Calculated properties

AgAu6Zn6 (space group P6/mmm, No. 191) | r2SCAN | imaginary part of the interband dielectric function at 3 eV 8.8 | imaginary part of the interband dielectric function at 5 eV 4.0
SrLa2Rh2 (space group C2/m, No. 12) | r2SCAN | imaginary part of the interband dielectric function at 3 eV 13 | imaginary part of the interband dielectric function at 5 eV 5.6
TaNiB2 (space group Pnma, No. 62) | r2SCAN | imaginary part of the interband dielectric function at 3 eV 13 | imaginary part of the interband dielectric function at 5 eV 10
ZrP2 (space group Pnma, No. 62) | r2SCAN | imaginary part of the interband dielectric function at 0.5 eV 26 | imaginary part of the interband dielectric function at 0.75 eV 28 | imaginary part of the interband dielectric function at 1 eV 27 | imaginary part of the interband dielectric function at 1.25 eV 19 | imaginary part of the interband dielectric function at 1.5 eV 18 | imaginary part of the interband dielectric function at 2 eV 16
ScZrPd6 (space group P4/mmm, No. 123) | r2SCAN | imaginary part of the interband dielectric function at 3 eV 17 | imaginary part of the interband dielectric function at 5 eV 8.0
Pt15CuZn4 (space group P4/mmm, No. 123) | r2SCAN | imaginary part of the interband dielectric function at 0.5 eV 86 | imaginary part of the interband dielectric function at 0.75 eV 49 | imaginary part of the interband dielectric function at 1 eV 48 | imaginary part of the interband dielectric function at 1.25 eV 39 | imaginary part of the interband dielectric function at 1.5 eV 30 | imaginary part of the interband dielectric function at 2 eV 22
MgNi6As3P (space group P-6m2, No. 187) | r2SCAN | imaginary part of the interband dielectric function at 0.5 eV 98 | imaginary part of the interband dielectric function at 0.75 eV 65 | imaginary part of the interband dielectric function at 1 eV 41 | imaginary part of the interband dielectric function at 1.25 eV 22 | imaginary part of the interband dielectric function at 1.5 eV 17 | imaginary part of the interband dielectric function at 2 eV 14
1T'-WTe2 (space group P21/m) | r²SCAN+rVV10 | imaginary part of the interband dielectric function at 0.5 eV 13 | imaginary part of the interband dielectric function at 0.75 eV 11 | imaginary part of the interband dielectric function at 1 eV 10 | imaginary part of the interband dielectric function at 1.25 eV 9.9 | imaginary part of the interband dielectric function at 1.5 eV 10 | imaginary part of the interband dielectric function at 2 eV 6.9
V5Mo2Rh (space group I4/mmm) | r2SCAN | imaginary part of the interband dielectric function at 3 eV 27 | imaginary part of the interband dielectric function at 5 eV 10
Y4ScSe5 (space group I4/m, No. 87) | r2SCAN | imaginary part of the interband dielectric function at 3 eV 1.2 | imaginary part of the interband dielectric function at 5 eV 6.4
Rh2Au2Zn3 (space group R-3m, No. 166) | r2SCAN | imaginary part of the interband dielectric function at 0.5 eV 32 | imaginary part of the interband dielectric function at 0.75 eV 28 | imaginary part of the interband dielectric function at 1 eV 26 | imaginary part of the interband dielectric function at 1.25 eV 30 | imaginary part of the interband dielectric function at 1.5 eV 28 | imaginary part of the interband dielectric function at 2 eV 21
Mg2AgAl (space group Pmmm) | r2SCAN | imaginary part of the interband dielectric function at 0.5 eV 80 | imaginary part of the interband dielectric function at 0.75 eV 64 | imaginary part of the interband dielectric function at 1 eV 58 | imaginary part of the interband dielectric function at 1.25 eV 39 | imaginary part of the interband dielectric function at 1.5 eV 32 | imaginary part of the interband dielectric function at 2 eV 19
Ni20Ga3B6 (space group Fm-3m) | r2SCAN | imaginary part of the interband dielectric function at 3 eV 13 | imaginary part of the interband dielectric function at 5 eV 6.9
MgPd4Zn5 (space group P4/mmm) | r2SCAN | imaginary part of the interband dielectric function at 0.5 eV 69 | imaginary part of the interband dielectric function at 0.75 eV 41 | imaginary part of the interband dielectric function at 1 eV 44 | imaginary part of the interband dielectric function at 1.25 eV 30 | imaginary part of the interband dielectric function at 1.5 eV 19 | imaginary part of the interband dielectric function at 2 eV 11
TiNi4Ir (space group F-43m, No. 216) | r2SCAN | imaginary part of the interband dielectric function at 0.5 eV 125 | imaginary part of the interband dielectric function at 0.75 eV 113 | imaginary part of the interband dielectric function at 1 eV 62 | imaginary part of the interband dielectric function at 1.25 eV 40 | imaginary part of the interband dielectric function at 1.5 eV 39 | imaginary part of the interband dielectric function at 2 eV 37
Ag5Zn2Al2 (space group P-1, No. 2) | r2SCAN | imaginary part of the interband dielectric function at 3 eV 11 | imaginary part of the interband dielectric function at 5 eV 3.4
ZrPd6Au (space group P4/mmm, No. 123) | r2SCAN | imaginary part of the interband dielectric function at 3 eV 17 | imaginary part of the interband dielectric function at 5 eV 6.2
SrAg2InS4 (space group I-42m, No. 121) | r2SCAN | imaginary part of the interband dielectric function at 0.5 eV 0.36 | imaginary part of the interband dielectric function at 0.75 eV 1.6 | imaginary part of the interband dielectric function at 1 eV 1.2 | imaginary part of the interband dielectric function at 1.25 eV 0.58 | imaginary part of the interband dielectric function at 1.5 eV 0.97 | imaginary part of the interband dielectric function at 2 eV 1.0
Y8Si3Te3S (space group R-3m, No. 166) | r²SCAN+rVV10 | imaginary part of the interband dielectric function at 3 eV 7.5 | imaginary part of the interband dielectric function at 5 eV 7.7
Y3ScTe4 (space group Cmmm) | r²SCAN+rVV10 | imaginary part of the interband dielectric function at 3 eV 2.6 | imaginary part of the interband dielectric function at 5 eV 9.0
Sr2Pd3GaSn4 (space group P-4m2, No. 115) | r2SCAN | imaginary part of the interband dielectric function at 3 eV 7.7 | imaginary part of the interband dielectric function at 5 eV 6.2
RhPt2Ga8 (space group C2/m, No. 12) | r2SCAN | imaginary part of the interband dielectric function at 0.5 eV 101 | imaginary part of the interband dielectric function at 0.75 eV 57 | imaginary part of the interband dielectric function at 1 eV 39 | imaginary part of the interband dielectric function at 1.25 eV 32 | imaginary part of the interband dielectric function at 1.5 eV 26 | imaginary part of the interband dielectric function at 2 eV 22
Au4GeP10 (space group R3m, No. 160) | r2SCAN | imaginary part of the interband dielectric function at 0.5 eV 1.3 | imaginary part of the interband dielectric function at 0.75 eV 5.7 | imaginary part of the interband dielectric function at 1 eV 3.8 | imaginary part of the interband dielectric function at 1.25 eV 9.4 | imaginary part of the interband dielectric function at 1.5 eV 14 | imaginary part of the interband dielectric function at 2 eV 13
PdZnAl3 (space group Cmce, No. 64) | r2SCAN | imaginary part of the interband dielectric function at 3 eV 14 | imaginary part of the interband dielectric function at 5 eV 4.2